{"formula": "amorphous InGaZnO4 quenched at 3 K/ps", "case": "In atom (bonded to 6 O; 2.68 Å from the defect) at interstitial H (charge -1; as a hydroxyl; nearest metals Zn at 2.4 Å, Ga at 2.5 Å, In at 2.6 Å, In at 2.7 Å and Zn at 3.0 Å)", "xc": "LAK on r2SCAN geometries", "remark": "such values missed their lab check, which had only other elements; a learned potential made the glass; it may ionize in a larger cell; metals trap two of the electrons, and in HSE06 such forms are almost never as stable as charge +1; includes a lasting rearrangement of the glass", "quadrupole coupling C_Q of ¹¹⁵In [MHz]": 124}